Calculated properties

## phi-AgIn2 (space group I4/mcm), +1.5% uniaxial strain along [001], other dimensions held
r2SCAN+SOC results
remark: doubtful: the k-mesh, or the interpolation on it, may be too coarse
strain energy: 1.211 meV/atom
tension-positive uniaxial stress: 1.285 GPa

## Y-Au-Ag compound YAu4Ag2 (space group #139), biaxial ε∥ = -1%, (001) plane
PET-MAD-S 1.6 (machine-learned potential) results
strain energy: 2.178 meV/atom
mean in-plane normal stress in the tension-positive convention: -1.833 GPa

## iridium(VI) oxide (space group #167), biaxial ε∥ = -2%, (11-20) plane
MACE-MPA-0 (machine-learned potential) results
strain energy: 6.937 meV/atom
mean in-plane normal stress in the tension-positive convention: -5.038 GPa

## gahnite (zinc aluminate), biaxial ε∥ = +2.4%, (111) plane
PET-MAD-S 1.6 (machine-learned potential) results
strain energy: 14.00 meV/atom
mean in-plane normal stress in the tension-positive convention: 9.621 GPa

## Ti5Co6Cu (space group Immm), -3% uniaxial strain along [001]
EAM (force field) results
remark: doubtful: it relaxed to a cell whose proportions differ from the given one's by over 8%
strain energy: 2.329 meV/atom
tension-positive uniaxial stress: -1.769 GPa

## CFSr (space group #12), (001)-plane biaxial strain: -4.5%, cell clamped out of plane
WC results
strain energy: 35.57 meV/atom
mean in-plane normal stress in the tension-positive convention: -8.061 GPa

## silver zinc gallium selenide (AgZnGaSe3) (space group #8), uniaxial strain ε = +1.5% along [010]
r2SCAN+D3(BJ)-ATM results
strain energy: 1.034 meV/atom
tension-positive uniaxial stress: 0.917 GPa

## Ta-V-Rh compound TaV5Rh2 (space group #115), biaxial ε∥ = +2%, (001) plane
r²SCAN results
strain energy: 16.14 meV/atom
mean in-plane normal stress in the tension-positive convention: 9.107 GPa

## gray arsenic, uniaxial strain ε = +3% along [11-20]
r2SCAN+rVV10 results
strain energy: 5.417 meV/atom
tension-positive uniaxial stress: 2.860 GPa

## Cd5S2Te4Zn (space group #8), biaxial ε∥ = +1.5%, (001) plane
PET-OMat-S (machine-learned potential) results
strain energy: 3.181 meV/atom
mean in-plane normal stress in the tension-positive convention: 1.073 GPa

## Mn-Ga-Al compound MnGa2Al6 (space group #189), uniaxial strain ε = +2% along [0001]
mBEEF results
strain energy: 2.140 meV/atom
tension-positive uniaxial stress: 1.519 GPa

## AgLaO8SSe (space group #156), (0001)-plane biaxial strain: +2.4%, cell clamped out of plane
r²SCAN results
strain energy: 6.490 meV/atom
mean in-plane normal stress in the tension-positive convention: 2.978 GPa